Calculated properties

We ran r²SCAN on r²SCAN+rVV10 geometries on an N atom (bonded to 2 C and Sn; one of 3 alike) of gaseous (tert-butyl)tris(dimethylamido)tin (Sn(tBu)(NMe2)3) (isolated molecule) and found that its atoms-in-molecules (AIM) charge on N in the ground state is -1.28 e, its Bader charge on N in the core-hole state, including the charge of the hole is -1.19 e and its range of initial-state N 1s core-level shifts among like atoms (max − min) is 0.08 eV.
We ran r2SCAN meta-GGA on N on Ga's site in wurtzite GaN in P63mc (charge +2, atom: N with 3 Ga at 1.86 to 1.88 Å, 2.7 Å from the defect) and found that its QTAIM atomic charge of N in the ground state is -1.58 e and its N Bader charge variation ΔQ with respect to the perfect lattice is 0.03 e.
When the Bi_Si defect in β-silicon nitride in #176 (charge +1) is calculated with r2SCAN meta-GGA, the mean QTAIM charge q(N) of 3 atoms 3.3 Å from the centre of the defect is -2.30 e and the Bader charge of one Si atom 3.8 Å from the defect center is 3.08 e.
We ran r2SCAN meta-GGA on N on O's site next to a vacancy of O in Si2N2O in Cmc21 (charge -1, atom: N with 2 Si at 1.62 Å, part of the defect) and found that its QTAIM atomic charge of N in the ground state is -2.22 e and its N Bader charge variation ΔQ with respect to the perfect lattice is 0.09 e.